hydroxylated (0001) surface of α-Al2O3 with a bridging OH density of 15.3 nm⁻², reaction O-H* + Cu(dmap)2 → O-Cu(dmap)* + Hdmap (first ligand exchange; dmap = 1-dimethylamino-2-propoxo), 1.37 nm² slab cell by r2SCAN+rVV10 -> Cu-O internuclear distance across the new bond in the optimized product structure 1.93 Å